DFT results

Calculations on the (100) surface plane of BaAu2Sn2 (space group P4/nmm, #129) (film thickness 4.8 Å) with vdW-DF3-opt2 (remark: doubtful: it includes the strain energy of another functional's geometry) yield a surface energy σ of 0.70 J m⁻².

With HSE, we obtain for the (11-20) surface plane of Nb3CrAl2C2 (space group P3m1, #156) (film thickness 7.6 Å) (remark: doubtful: it includes the strain energy of another functional's geometry) a surface energy σ of 2.38 J m⁻².